tetragonal Cu₄P in I4/m, in the Cu₄As lattice; HSE06; electronic density of states near the Fermi level (within about 0.2 eV): 0.269 states/eV per atom
tetragonal Mg₂PtAg in P4/mmm; LDA+SOC; electronic density of states near the Fermi level (within about 0.2 eV): 0.353 states/eV per atom; average Fermi velocity: 7.624 10⁵ m/s
tetragonal Al₂SbAs in P4/mmm, uniaxial strain ∥ [110]: +2.4%, transverse dimensions constant; GGA-PBEsol; electronic density of states near the Fermi level (within about 0.2 eV): 0.519 states/eV per atom; average Fermi velocity: 6.226 10⁵ m/s; stress along the uniaxial loading direction (positive for tension): 3.253 GPa
tetragonal ZrIrNiSi₂ in I4̄m2; HSE06; electronic density of states near the Fermi level (within about 0.2 eV): 0.411 states/eV per atom; Voigt–Reuss–Hill shear modulus: 105.0 GPa; Hill-averaged Young's modulus: 270.1 GPa; stiffness matrix element C11: 326.6 GPa; stiffness matrix element C12: 151.0 GPa; stiffness matrix element C13: 143.2 GPa
tetragonal LuAu₂In₂ in I4/mmm, in the LaAu₂In₂ lattice; r²SCAN; electronic density of states near the Fermi level (within about 0.2 eV): 0.442 states/eV per atom; orientationally averaged unscreened plasma frequency: 6.007 eV; in-plane Drude plasma frequency: 6.121 eV; Drude plasma energy ħω_p along the c axis: 5.772 eV; ⟨ρλ⟩ (orientational average): 12.36 10⁻¹⁶ Ω m²; in-plane ρλ product: 11.83 10⁻¹⁶ Ω m²
cubic ScAgCuSi in F4̄3m; r²SCAN; electronic density of states near the Fermi level (within about 0.2 eV): 0.279 states/eV per atom; average Fermi velocity: 8.083 10⁵ m/s; orientationally averaged unscreened plasma frequency: 5.633 eV; ⟨ρλ⟩ (orientational average): 12.76 10⁻¹⁶ Ω m²
CaZr2Ag2 in I4/mmm, on the lattice of CaZr2Pt2; WC; electronic density of states near the Fermi level (within about 0.2 eV): 1.417 states/eV per atom
hexagonal VNiAs in P6̄2m; TASK (remark: doubtful: the average over energy may be far from the value at the Fermi level itself, and can even change the other way); electronic density of states near the Fermi level (within about 0.2 eV): 0.910 states/eV per atom
trigonal TaPd₂P₂ in P3̄m1; HISS; electronic density of states near the Fermi level (within about 0.2 eV): 0.314 states/eV per atom
orthorhombic Ba₂HfTiRh₂As₄ in C222, in the Ba₂HfTiRh₂P₄ lattice; HSE06; electronic density of states near the Fermi level (within about 0.2 eV): 0.313 states/eV per atom
ZrAuBr6 in P-1; LDA; electronic density of states near the Fermi level (within about 0.2 eV): 0.567 states/eV per atom
InAl4N2As3 in R3m, on the lattice of InGa4N2As3; HSE06; electronic density of states near the Fermi level (within about 0.2 eV): 0.054 states/eV per atom
orthorhombic Ta₂WNb₃ in Amm2; HSE06; electronic density of states near the Fermi level (within about 0.2 eV): 0.975 states/eV per atom
hexagonal NbCoSi in P6̄2m; AM05 (remark: doubtful: the average over energy may be far from the value at the Fermi level itself, and can even change the other way); electronic density of states near the Fermi level (within about 0.2 eV): 0.853 states/eV per atom
trigonal In₂Au₂Ag in P3̄m1; LDA; electronic density of states near the Fermi level (within about 0.2 eV): 0.270 states/eV per atom
tetragonal In₄PN₂Sb in P4̄m2; PBEsol+D3(BJ); electronic density of states near the Fermi level (within about 0.2 eV): 0.253 states/eV per atom